Simulation summary

With r²SCAN+rVV10, we obtain for SiH2I2 adsorbed on hydroxylated bixbyite In2O3(111), with 3.4 bridging OH per nm² (coverage 0.56 per nm², intact) (remark: not checked against measurements; at best metastable, as a reacted form is lower in r2SCAN+rVV10) an adsorption energy (negative if bound) of -1.43 eV.
Calculations on N2O adsorbed on amorphous HfO2 (F: 6.7 nm⁻²) (molecular adsorbate, areal density 0.84 nm⁻²) with RPBE-D3//r²SCAN+rVV10 (remark: not checked against measurements; one small patch, and a learned potential made the glass; the surface is metastable, as it has a lower form) yield an adsorption energy (negative if bound) of -0.30 eV.
With optB88-vdW//rev-vdW-DF2, we obtain for Ru(Me-amd)2(CO)2 adsorbed on Al-terminated RuAl(100) precovered with 13.6 H per nm² (1.61 nm² cell, Me-amd: N,N'-dimethylacetamidinate) (remark: the same calculation in rev-vdW-DF2 missed its lab check on clean surfaces) an adsorption energy (negative if bound) of -3.80 eV and a change in adsorption energy from the clean surface (positive if weaker) of -1.37 eV.
Calculations on MoF5 on Al/Mo(110) at an Al precoverage of 14.3 atoms/nm² (in-plane cell area 1.12 nm²) with optB88-vdW//rev-vdW-DF2 (remark: the same calculation in rev-vdW-DF2 missed its lab check on clean surfaces; an adsorbed state may be short-lived; it may split as it lands) yield an adsorption energy (negative if bound) of -3.86 eV and a change in adsorption energy from the clean surface (positive if weaker) of 0.22 eV.
With RPBE//rev-vdW-DF2, we obtain for CH3CH(CH3)OH adsorbed on Ru(0001) precovered with 1.3 cod per nm² (1.59 nm² cell, cod: 1,5-cyclooctadiene) (remark: the same calculation in rev-vdW-DF2 missed its lab check on clean surfaces) an adsorption energy (negative if bound) of 0.19 eV.
With optB88-vdW//rev-vdW-DF2, we obtain for Co(tmeda)Cl2 adsorbed on Co/Si-terminated CoSi(100) precovered with 2.6 N(CH3)2 per nm² (1.56 nm² cell, tmeda: tetramethylethylenediamine) (remark: the same calculation in rev-vdW-DF2 missed its lab check on clean surfaces; an adsorbed state may be short-lived) an adsorption energy (negative if bound) of -2.29 eV and a change in adsorption energy from the clean surface (positive if weaker) of 1.37 eV.
With rev-vdW-DF2, we obtain for CH3CH2CH3 adsorbed on the Al/Cu-terminated (001) surface of η2-CuAl, indexed with b < c < a (remark: this method missed its lab check) an adsorption energy (negative if bound) of -0.31 eV and a formation energy (against CH4(g) and H2(g)) of 1.03 eV.
With r²SCAN+rVV10//rev-vdW-DF2, we obtain for H2 adsorbed on aluminum-terminated Al3Ta(110) after deposition of 17.2 at./nm² of aluminum (in-plane cell area 1.4 nm²) (remark: the same calculation in rev-vdW-DF2 missed its lab check on clean surfaces; a stray imaginary mode, so a lower structure may lie near) an adsorption energy (negative if bound) of -0.03 eV and a change in adsorption energy from the clean surface (positive if weaker) of 0.02 eV.
With RPBE-D3//r²SCAN+rVV10, we obtain for SiF4 adsorbed on bare wurtzite ZnO(10-10) (coverage 0.75 per nm², intact) (remark: not checked against measurements) an adsorption energy (negative if bound) of -1.46 eV.
Calculations on CH3/IrSi(011) (b < a < c setting, Si-terminated) with 5.1 F/nm² preadsorbed (in-plane cell area 1.57 nm²) with rev-vdW-DF2 (remark: this method missed its lab check on clean surfaces) yield an adsorption energy (negative if bound) of -2.05 eV and a change in adsorption energy from the clean surface (positive if weaker) of 0.65 eV.
Calculations on InMe3 adsorbed on α-quartz SiO2(0001) with 9.7 F per nm² (coverage 0.70 per nm², intact) with rev-vdW-DF2//r²SCAN+rVV10 (remark: not checked against measurements) yield an adsorption energy (negative if bound) of -0.32 eV.
Calculations on Al(CH3)3 adsorbed on Al/Ni-terminated NiAl(110) precovered with 3.0 Me-amd per nm² (1.64 nm² cell, Me-amd: N,N'-dimethylacetamidinate) with r²SCAN+rVV10//rev-vdW-DF2 (remark: the same calculation in rev-vdW-DF2 missed its lab check on clean surfaces) yield an adsorption energy (negative if bound) of -0.51 eV.
Calculations on MeOH adsorbed on TiN(111), with a full layer of F in the places of the next N (molecular adsorbate, areal density 1.08 nm⁻²) with r²SCAN+rVV10 (remark: not checked against measurements; an idealized termination) yield an adsorption energy (negative if bound) of -0.24 eV.
Calculations on MgCp2 adsorbed on chlorinated rutile TiO2(110), with 2.6 terminal Cl and 2.6 bridging Cl per nm² (molecular adsorbate, areal density 0.87 nm⁻²) with ωB97M-V//r²SCAN+rVV10 (remark: not checked against measurements; depends on the slab's thickness) yield an adsorption energy (negative if bound) of -1.09 eV.
Calculations on CF2 adsorbed on amorphous Ta2O5 with 4.7 OH per nm² (coverage 0.79 per nm², intact) with ωB97M-V//r²SCAN+rVV10 (remark: not checked against measurements; one small patch, and a learned potential made the glass; the surface is metastable, as it has a lower form; at best metastable, as a reacted form is lower in r2SCAN+rVV10; a bond of the surface opens) yield an adsorption energy (negative if bound) of -1.17 eV.
With optB88-vdW//rev-vdW-DF2, we obtain for SiCl4(ads) on TiSi2(111) (C54 phase, Si-terminated, precovered with C6H6 at 1.7 × 10¹⁴ cm⁻²) (in-plane cell area 1.82 nm²) (remark: the same calculation in rev-vdW-DF2 missed its lab check on clean surfaces) an adsorption energy (negative if bound) of -0.69 eV.
Calculations on HI adsorbed on Si-terminated Mo3Si(110) precovered with 5.9 I per nm² (in-plane cell area 1.35 nm²) with rev-vdW-DF2 (remark: this method missed its lab check on clean surfaces) yield an adsorption energy (negative if bound) of -0.21 eV.
With r²SCAN+rVV10, we obtain for Zr(NEtMe)4 adsorbed on bare rutile SnO2(110) (coverage 0.58 per nm², intact) (remark: not checked against measurements; the gap nearly closes, so it's sensitive to the cell and method; depends on the slab's thickness; at best metastable, as a reacted form is lower in r2SCAN+rVV10) an adsorption energy (negative if bound) of -3.25 eV.
Calculations on SiH3CH3 adsorbed on Ru/Si-terminated CsCl-type RuSi(110) precovered with 13.4 O per nm² (0.97 nm² cell) with RPBE//rev-vdW-DF2 (remark: the same calculation in rev-vdW-DF2 missed its lab check on clean surfaces; the surface itself rearranges; the layer rearranges into a lower form than its reference; it may split as it lands; may include a further rebuilding of the surface) yield an adsorption energy (negative if bound) of 0.19 eV.
With RPBE//rev-vdW-DF2, we obtain for SiHCl3 on CH3-precovered (4.8 nm⁻²) Si-terminated tetragonal WSi2(112) (in-plane cell area 1.24 nm²) (remark: the same calculation in rev-vdW-DF2 missed its lab check on clean surfaces) an adsorption energy (negative if bound) of 0.19 eV and a change in adsorption energy from the clean surface (positive if weaker) of -0.04 eV.
With optB88-vdW//rev-vdW-DF2, we obtain for MoOCl4 adsorbed on the silicon-terminated (112) face of tetragonal MoSi2 already covered with 6.5 chlorine atoms per square nanometer (in-plane cell area 1.24 nm²) (remark: the same calculation in rev-vdW-DF2 missed its lab check on clean surfaces; the surface itself rearranges; the layer rearranges into a higher form than its reference, and a lower one may exist; an adsorbed state may be short-lived; may include a further rebuilding of the surface) an adsorption energy (negative if bound) of -1.30 eV.
Calculations on iPrOH adsorbed on bare GaAs(110) (molecular adsorbate, areal density 0.74 nm⁻²) with ωB97M-V//r²SCAN+rVV10 (remark: the same calculation in r2SCAN+rVV10 missed its lab check) yield an adsorption energy (negative if bound) of -1.18 eV.
With r²SCAN+rVV10//rev-vdW-DF2, we obtain for H2/θ-CuAl2(001) (Al termination, H precoverage 21.9 nm⁻²) (in-plane cell area 1.46 nm²) (remark: the same calculation in rev-vdW-DF2 missed its lab check on clean surfaces; a stray imaginary mode, so a lower structure may lie near) an adsorption energy (negative if bound) of -0.03 eV and a change in adsorption energy from the clean surface (positive if weaker) of 0.02 eV.
With optB88-vdW//rev-vdW-DF2, we obtain for Al(C2H5)F2 adsorbed on Al-terminated Ni2Al3(10-11) (remark: the same calculation in rev-vdW-DF2 missed its lab check) an adsorption energy (negative if bound) of -2.48 eV and a formation energy (against Al(s), CH4(g), HF(g) and H2(g)) of -4.03 eV.